Simulation summary

Compound & Case & Functional & Remark & Core-level Ga 2p binding-energy shift (relative to its element's mean in the defect-free film) [eV] \\
\hline
non-crystalline InGaZnO$_{4}$ & Ga atom (with a share of the trapped electrons; neighbours O at 1.85, 1.88 and 1.90 Å; nearest metal In at 2.62 Å; 1.63 Å from the defect) at an O vacancy (charge 0; the missing O was bonded to 1 In, 1 Ga and 1 Zn; nearest metals In at 1.6 Å, Ga at 1.6 Å, Zn at 2.7 Å, Zn at 3.1 Å and Ga at 3.4 Å) & LAK ΔSCF on r2SCAN geometries & not checked against measurements; a learned potential made the glass & -0.79 \\